DFT results

Task: estimate the PBEsol result for a free-standing 2D crystal of Fe₃NiI₄Br₄.
Answer: electronic DOS in a window of about ±0.4 eV centered on the Fermi energy 0.841 states/eV per atom, electron spin polarization in an energy window around EF -82.05 % and maximum site-projected spin moment 3.341 Bohr magnetons

Q: What does PBE+D3(BJ) give for Pt5SSe5Te4 (Cm)?
A: The electronic DOS in a window of about ±0.4 eV centered on the Fermi energy is 0.306 states/eV per atom.

Q: What does WC give for Ti₃Nb₂CN₄ (Cm)?
A: The electronic DOS in a window of about ±0.4 eV centered on the Fermi energy is 0.395 states/eV per atom.

Task: estimate the PBE result for the point defect Pd_Rh in RhPt₂ (P3̄m1) (under +1.5% of biaxial strain in the (0001) plane ({111} on the underlying cubic axes), 1 in 9) (remark: doubtful: the average over energy may be far from the value at the Fermi level itself, and can even change the other way).
Answer: electronic DOS in a window of about ±0.4 eV centered on the Fermi energy 1.668 states/eV per atom

Task: estimate the PBE result for the point defect N_C (next to 6 Nb) in Nb₂TiC₃ (P3̄m1) (3.7% N).
Answer: electronic DOS in a window of about ±0.4 eV centered on the Fermi energy 0.347 states/eV per atom

Task: estimate the rev-vdW-DF2 result for the point defect v_Mg× (site 1 of 7) in LiMg₁₄Zr (Amm2) (32-atom cell).
Answer: electronic DOS in a window of about ±0.4 eV centered on the Fermi energy 0.500 states/eV per atom

Q: What does PBE give for Na substituting for Zr in Zr2Co2In (P4/mbm) (8.33% Na)?
A: The electronic DOS in a window of about ±0.4 eV centered on the Fermi energy is 1.014 states/eV per atom.

Q: What does r²SCAN give for PtCdGa (F4̄3m)?
A: The electronic DOS in a window of about ±0.4 eV centered on the Fermi energy is 0.392 states/eV per atom.

Q: What does rev-vdW-DF2 give for BiTaSe4 (P-6m2) (under -1.5% of biaxial strain in the (0001) plane)?
A: The electronic DOS in a window of about ±0.4 eV centered on the Fermi energy is 0.655 states/eV per atom.

Task: estimate the PBEsol result for Pb₃C₂Ge (P3m1).
Answer: electronic DOS in a window of about ±0.4 eV centered on the Fermi energy 0.247 states/eV per atom

Task: estimate the r²SCAN result for a free-standing 2D crystal of TaWSe₄.
Answer: electronic DOS in a window of about ±0.4 eV centered on the Fermi energy 0.418 states/eV per atom

Q: What does LDA give for LaBiPb₂ (P4/mmm) (remark: doubtful)?
A: The electronic DOS in a window of about ±0.4 eV centered on the Fermi energy is 0.647 states/eV per atom.